Simulation summary

When the surface step with line direction [001] on the (110) plane of Cu [No. 225] (unreconstructed, one layer high, from the vicinal (430) surface with terraces 8.8 Å wide) is calculated with r2SCAN+rVV10 on rescaled PBEsol geometries (remark: rough, as it depends on the slab's thickness; such dipoles came out smaller than the few measured ones), the step dipole moment per period (positive if it lowers the work function) is 0.024 D.
When the close-packed A-step edge (square microfacet) on the (111) face of Al3 Sc1 (L12 structure, unreconstructed, one layer high, from the vicinal (112) surface with terraces 6.7 Å wide, second lowest-energy edge termination in PBEsol at midway chemical potentials, whose least coordinated atom is Al with 7 neighbours, with 0.33 fewer Sc atoms per period than the crystal and its terraces would have) is calculated with r2SCAN+rVV10 on rescaled PBEsol geometries (remark: such dipoles came out smaller than the few measured ones), the step dipole moment per period (positive if it lowers the work function) is 0.271 D.
When the step along [010] on the Al-ended (100) surface of NiAl [Pm-3m] (unreconstructed, one layer high, from the vicinal (501) surface with terraces 14.3 Å wide, second lowest-energy edge termination in PBEsol at midway chemical potentials, whose least coordinated atom is Al with 6 neighbours, with 0.5 more Al atoms per period than the crystal and its terraces would have) is calculated with PBEsol (remark: such dipoles came out smaller than the few measured ones), the step dipole moment per period (positive if it lowers the work function) is -0.070 D.
We ran RPBE on rescaled PBEsol geometries on the close-packed A-step edge (square microfacet) on the (111) face of Ni1 Si2 (fluorite structure, unreconstructed, terrace ending in a whole Si-Ni-Si layer, one layer high, from the vicinal (223) surface with terraces 15.4 Å wide, second lowest-energy edge termination in PBEsol at midway chemical potentials, whose least coordinated atom is Si with 5 neighbours, with 1 more Si atom per period than the crystal and its terraces would have) (remark: rough, as it depends on the slab's thickness; such dipoles came out smaller than the few measured ones) and found that its step dipole moment per period (positive if it lowers the work function) is -0.107 D.
We ran LDA on rescaled PBEsol geometries on the A step (close-packed, with a square microfacet) on the N-ended (111) surface of TiN [Fm-3m] (unreconstructed, one layer high, from the vicinal (335) surface with terraces 9.5 Å wide, lowest-energy edge termination in PBEsol at midway chemical potentials, whose least coordinated atom is N with 3 neighbours, with 0.33 fewer N atoms per period than the crystal and its terraces would have) (remark: such dipoles came out smaller than the few measured ones) and found that its step dipole moment per period (positive if it lowers the work function) is 0.989 D.
We ran RPBE on rescaled PBEsol geometries on the surface step with line direction [1-11] on the (110) plane of Mo1 Si2 (C11b structure, unreconstructed, one layer high, from the vicinal (3 2 -1) surface with terraces 9.8 Å wide, second lowest-energy edge termination in PBEsol at midway chemical potentials, whose least coordinated atom is Si with 5 neighbours, with 1 more Si atom per period than the crystal and its terraces would have) (remark: such dipoles came out smaller than the few measured ones) and found that its step dipole moment per period (positive if it lowers the work function) is -0.658 D.
We ran LDA on rescaled PBEsol geometries on the ledge along [1-210] characteristic of vicinal planes tilted towards (10-10) from the (10-11) face of Ru [No. 194] (unreconstructed, terrace ending in a close pair of planes, one layer high, from the vicinal (20-21) surface with terraces 8.5 Å wide, second lowest-energy edge termination in PBEsol, whose least coordinated atom is Ru with 6 neighbours) (remark: such dipoles came out smaller than the few measured ones) and found that its step dipole moment per period (positive if it lowers the work function) is 0.276 D.
We ran LDA on rescaled PBEsol geometries on the step along [010] on the (100) surface of Mo [Im-3m] (unreconstructed, one layer high, from the vicinal (901) surface with terraces 14.1 Å wide) (remark: rough, as it depends on the slab's thickness; such dipoles came out smaller than the few measured ones) and found that its step dipole moment per period (positive if it lowers the work function) is 0.027 D.